Simulation summary

Calculations on Sn at the Ti position (SnTi) (site 1 of 2) in Ti4BiN2S [P-6m2] (1 in 16) with AM05 (remark: doubtful: it includes the strain energy of another functional's geometry) yield a substitution energy of 6.06 eV.

Calculations on Fe at the vanadium position (Fe_V) in pyrochlore Y2V2O7 (1 in 8) with DFT (LDA) (remark: doubtful: it includes the strain energy of another functional's geometry) yield a substitution energy of 3.31 eV.